DFT results

PtSc₄Se₂S [No. 10]; r2SCAN meta-GGA; unscreened plasma energy of free electrons: 2.90 eV; least unscreened plasma energy over polarisations: 2.68 eV; lowest plasmon: 16.58 eV; sunlight absorbed by an opaque piece: 57 %; daylight through a 10 nm film: 46 %; width of hyperbolic range: 0.00 eV